DFT results

compound, system, functional, remark, "adsorption energy of the intact molecule, negative when bound [eV]"
amorphous HfO2 with 6.7 OH per nm², "tetrakis(dimethylamido)hafnium adsorbed on a full inhibitor layer of CF3COOH (bound by CF3COOH + OH* → C2O2F3* + H2O; 4.2 per nm²), 1.19 nm² cell", HSE06-D3(BJ)//r2SCAN+rVV10, not checked against measurements; one patch of a glass that a learned potential made, -0.65